Computed values

Compound; System; Theory; Remark; Result
Si(100)-(2×1), with one NH2 and one H on each dimer, and every NH2 on the same side of the row; "band of the wag of NH2 bonded to Si (mixed with the Si-N stretch of NH2 bonded to Si; 4 modes per cell) at the reacting site before the step N-H* + MoO2Cl2 → N-MoO2Cl* + HCl, 1.2 nm² cell"; PBEsol; "not checked against measurements; rough, from few k-points"; absolute IR intensity A per cell (E ∥ surface, both directions summed) 860 km/mol
β-Si3N4(0001) surface terminated with 6.0 NH2 and 6.0 NH per nm²; band of the scissor of CH2 bonded to C and Si (one mode per cell) at the reacting site after the step N-H* + Si(nPr)Cl3 → N-Si(nPr)Cl2* + HCl, 1.5 nm² cell; PBEsol; "not checked against measurements; the product may have lower forms"; absolute IR intensity A per cell (E-field perpendicular to the surface) 0.3 km/mol